Simulation summary

[RPBE] wurtzite magnesium telluride [#186], (10-10) in-plane biaxial strain of +4.5%, no out-of-plane cell relaxation: E_strain = 28.61 meV/atom, average of the two in-plane principal stresses (tension taken as positive) = 2.725 GPa
[DFT-PBEsol] HgZnSTe [#156], (0001) in-plane biaxial strain of +1.5%, no out-of-plane cell relaxation: E_strain = 4.080 meV/atom, average of the two in-plane principal stresses (tension taken as positive) = 1.774 GPa
[PBE+D3(BJ)] diarsenic tritelluride [#12], +0.8% uniaxial deformation along [100]: E_strain = 0.262 meV/atom, uniaxial normal stress (compression negative) = 0.376 GPa
[DFT-PBE] PX-phase lead(II) titanate, -1.5% isotropic strain within the (001) plane: E_strain = 2.106 meV/atom, average of the two in-plane principal stresses (tension taken as positive) = -1.254 GPa
[DFT-PBE] HfZrO4 [Pmmn], -0.8% uniaxial strain along [001]: E_strain = 0.707 meV/atom, uniaxial normal stress (compression negative) = -2.127 GPa
[DFT-PBEsol] TaNbO₅ [#6], +1% uniaxial deformation along [100]: E_strain = 0.927 meV/atom, uniaxial normal stress (compression negative) = 2.339 GPa
[Stillinger-Weber (force field)] wurtzite cadmium(II) telluride, +0.5% uniaxial deformation along [1-100]: E_strain = 0.110 meV/atom, uniaxial normal stress (compression negative) = 0.202 GPa
[DFT-PBEsol] hafnium(IV) silicate [#69], +1.2% isotropic strain within the (100) plane: E_strain = 2.391 meV/atom, average of the two in-plane principal stresses (tension taken as positive) = 1.485 GPa
[DFT-PBE] MnNiAs₂ [#164], (0001) in-plane biaxial strain of -3.6%, no out-of-plane cell relaxation (remark: not the ground state; doubtful): E_strain = 29.94 meV/atom
[PET-OMAD-S (machine-learned potential)] delafossite copper tantalum nitride [#166], -1.6% isotropic strain within the (10-10) plane: E_strain = 6.358 meV/atom, average of the two in-plane principal stresses (tension taken as positive) = -5.807 GPa
[SevenNet-0 (machine-learned potential)] BaMnSb₂ [#139], +1.5% uniaxial deformation along [110]: E_strain = 0.885 meV/atom, uniaxial normal stress (compression negative) = 0.597 GPa
[DFT (LDA)] Ga₇N₂P₅ [#160], +0.5% isotropic strain within the (0001) plane: E_strain = 0.566 meV/atom, average of the two in-plane principal stresses (tension taken as positive) = 1.031 GPa
[PET-OMat-S (machine-learned potential)] HfWO₅ [#31], -3.6% uniaxial deformation along [100]: E_strain = 15.89 meV/atom, uniaxial normal stress (compression negative) = -9.637 GPa
[PET-OMat-S (machine-learned potential)] Ta₃Nb₃C₂N₄ [#8], (001) in-plane biaxial strain of +2%, no out-of-plane cell relaxation: E_strain = 19.15 meV/atom, average of the two in-plane principal stresses (tension taken as positive) = 13.18 GPa
[DFT-PBEsol] wurtzite GaN [P63mc], +1% uniaxial strain along [11-20]: E_strain = 1.025 meV/atom, uniaxial normal stress (compression negative) = 2.817 GPa
[rigid-ion Morse (force field)] ZrGe2SiO8 [Cmmm], -0.8% biaxial strain in the (001) plane: E_strain = 2.134 meV/atom, average of the two in-plane principal stresses (tension taken as positive) = -4.351 GPa
[PET-OMat-S (machine-learned potential)] FeCoNi₂ [#25], -3% isotropic strain within the (001) plane: E_strain = 15.96 meV/atom, average of the two in-plane principal stresses (tension taken as positive) = -8.248 GPa
[Tersoff (force field)] GeSi₃ [#156], -1.2% isotropic strain within the (0001) plane: E_strain = 3.922 meV/atom, average of the two in-plane principal stresses (tension taken as positive) = -2.568 GPa
[DFT-PBEsol] BaSrHf₂O₆ [#123], -1.5% isotropic strain within the (001) plane (remark: doubtful): E_strain = 8.828 meV/atom
[r²SCAN+rVV10] WSTe [R3m], +1% biaxial strain in the (0001) plane: E_strain = 2.851 meV/atom, average of the two in-plane principal stresses (tension taken as positive) = 2.133 GPa
[DFT-PBEsol] alpha-lanthanum metaborate, -1.2% isotropic strain within the (001) plane: E_strain = 1.950 meV/atom, average of the two in-plane principal stresses (tension taken as positive) = -2.283 GPa
[DFT-r2SCAN] WSi₃C₄ [#156], +2.25% isotropic strain within the (0001) plane (remark: doubtful): E_strain = 17.73 meV/atom
[DFT-PBE] LiBeP [#129], +1.5% isotropic strain within the (001) plane: E_strain = 2.906 meV/atom, average of the two in-plane principal stresses (tension taken as positive) = 2.405 GPa
[DFT-PBEsol] PbSrTi2O6 [P4mm], +3% uniaxial strain along [110]: E_strain = 8.079 meV/atom, uniaxial normal stress (compression negative) = 7.359 GPa